NbSSe (space group P-3m1), sheet, 1L; PBE+D3(BJ); formation energy from the elements: -0.91 eV/atom
Si3C (space group P-4m2), substitutional Sb impurity at the Si site (Sb_Si) (next to 4 Si), 16.7% Sb-doped; DFT (PBE); DOS near EF (about ±0.4 eV): 0.236 states/eV per atom
PbSi3C3Sn (space group Pm); AM05; DOS near EF (about ±0.4 eV): 0.177 states/eV per atom
Ru2CoSn (space group Fm-3m), (110) slab, 6.5 Å slab; DFT (PBE) (remark: doubtful: it includes the strain energy of another functional's geometry); surface formation energy: 1.56 J m⁻²
ordered Sc0.5Ga0.5N (space group Fd-3m), (001) slab, 4.4 Å slab; DFT (PBEsol); average nearest-neighbor distance: 2.110 Å; height difference between the highest and lowest nuclei in the film: 2.264 Å; minimum interatomic distance: 2.080 Å
ordered In0.5Al0.5P0.5As0.5 (space group Pm), (010) slab, 14.3 Å slab; PBE0@PBE; conduction band minimum below the vacuum level: 3.78 eV
rock-salt lithium chloride, neutral H interstitial (H_i), supercell of 32 atoms, under lithium-rich conditions; vdW-DF-cx; E_form: 2.71 eV
HfSnO4 (space group Cmmm), (010) slab, 10.2 Å slab; DFT (PBEsol); surface formation energy: 1.38 J m⁻²